crystal, case, functional, remark, result
(2×1)-reconstructed Si(100) surface with each dimer atom capped by a single H, "etch step (*Si)2(*SiH)CF + HF(g) → (*Si)2CHF + *SiHF (HF breaking the C-Si dimer bond; C in place of the reacting Si atom), 1.18 nm² surface cell", RPBE//r2SCAN+rVV10, r2SCAN+rVV10 missed its lab check on barriers, intrinsic activation barrier (referenced to the adsorbed reactants) 1.64 eV; transition state energy ETS referenced to the free reactants 1.59 eV; backward barrier 3.28 eV
β-Si3N4(0001) with NH2 at 6.0 × 10¹⁴ cm⁻² and NH at 6.0 × 10¹⁴ cm⁻², "reaction N-H* + SiH3(NMe2) → N-SiH3* + HNMe2 (first ligand exchange), 1.50 nm² supercell", HSE06-D3(BJ)//r2SCAN+rVV10 with a ωB97M-V cluster correction, r2SCAN+rVV10 missed its lab check on barriers, "transition-state energy above the adsorbed reactants 1.25 eV; transition state energy ETS referenced to the non-interacting reactants 0.83 eV; reverse activation energy relative to the adsorbed products 1.52 eV; overall barrier Eb (biggest climb from any state to a downstream state, up to and including desorption) 1.25 eV"
low-quartz SiO2 (0001) surface capped with F at 9.7 atoms per nm², "etch step (*O)SiF3 + CF2(g) → SiF3-CF2-*O (CF2 inserting into the Si-O back bond; once the site has reacted with 1 HF), 1.44 nm² surface cell", HSE06-D3(BJ)//r2SCAN+rVV10 with a ωB97M-V cluster correction, r2SCAN+rVV10 missed its lab check on barriers, intrinsic activation barrier (referenced to the adsorbed reactants) 1.49 eV; transition state energy ETS referenced to the free reactants 1.30 eV; backward barrier 1.60 eV; ΔE‡_overall (maximum of Ej − Ei with state j after state i) 1.49 eV
amorphous MoO3 with 4.1 OH per nm² (a model of molybdenum's native oxide), "reaction C3H9OSi* + H2O → C3H10OSi + OH* at a full inhibitor layer of (dimethylamino)trimethylsilane (bound by SiMe3(NMe2) + H* → SiC3H9* + C2H7N; 2.7 per nm²), 1.46 nm² cell", optB88-vdW//r2SCAN+rVV10, r2SCAN+rVV10 missed its lab check on layers' densities and losses; a higher saddle may lie on the way; one patch of a glass that a learned potential made, ΔE‡ (from the adsorbed state) 0.55 eV; ΔETS (vs. separated reactants) 0.13 eV
(2×1)-reconstructed Ge(100) surface with each dimer atom capped by a single H, "etch step (*Ge)2GeF2 + HF(g) → (*Ge)GeF3 + *GeH (HF breaking the Ge-Ge back bond; once the site has reacted with 1 HF), 1.28 nm² surface cell", HSE06-D3(BJ)//r2SCAN+rVV10 with a ωB97M-V cluster correction, r2SCAN+rVV10 missed its lab check on barriers, intrinsic activation barrier (referenced to the adsorbed reactants) 2.12 eV; transition state energy ETS referenced to the free reactants 1.71 eV; backward barrier 1.81 eV
amorphous Al2O3 with 7.2 OH per nm², "reaction Mo(C6H6)2 → Mo(C6H6)* + C6H6 at a full inhibitor layer of acetylacetone (enol) (bound by Hacac + OH* → C5H7O2* + H2O; 3.6 per nm²), less one molecule per cell,, 1.11 nm² cell", rev-vdW-DF2//r2SCAN+rVV10, "not checked against measurements; a lower path may exist; from a constrained structure, not a true saddle; one patch of a glass that a learned potential made; the constraint may raise the top; the slab has a lower form; the true top may be higher", ΔE‡ (from the adsorbed state) 2.52 eV
"H-precovered Si0.5Ge0.5(001)-(2×1), reaction site excepted", "reaction Cl* + H* → HCl(g) (recombinative desorption) at neighbouring atoms of two dimers in one row (Si-Cl and Si-H), 2.46 nm² surface cell", r2SCAN+rVV10, this method missed its lab check on barriers; one random arrangement of the alloy, "reaction barrier 3.02 eV; reverse activation energy from the adsorbed products 0.09 eV; max(Ej − Ei) over all states i and later states j of the reaction path, including the desorbed state 3.19 eV"
bare (100) face of TiN, "reaction Mo(NtBu)2(NMe2)2 → Mo(NtBu)2(NMe2)* + NMe2* (Mo(NtBu)2(NMe2)2 = bis(tert-butylimido)bis(dimethylamido)molybdenum) at a full inhibitor layer of butanal (bound by butanal → C4H7O* + ½ H2; 5.6 per nm²), 1.78 nm² supercell", r2SCAN+rVV10, "not checked against measurements; from a constrained structure, not a true saddle; its electronic state is in doubt; the inhibitors move aside, over an unknown barrier", ΔE‡ (from the adsorbed state) 4.49 eV
clean Cu(111) surface, "reaction 2 CH3S* → (CH3S)2 at a full inhibitor layer of methanethiol (bound by MeSH → CH3S* + ½ H2; 6.1 per nm²), 1.48 nm² supercell", optB88-vdW//r2SCAN+rVV10, r2SCAN+rVV10 missed its lab check on layers' densities and losses, "activation energy barrier 1.49 eV; ΔE_rxn (adsorbed products) 1.46 eV; E_rxn, separated final state 2.28 eV; desorption energy of the gaseous by-product 0.83 eV"
bare Mo(110), "reaction BCl3 → BCl2* + Cl* (dissociative adsorption), 1.12 nm² cell", r2SCAN+rVV10, this method missed its lab check on barriers, transition-state energy relative to the adsorbed state 0.07 eV; relative energy of the transition state (zero = separated reactants) -2.30 eV; reverse activation barrier Ea(rev) 1.06 eV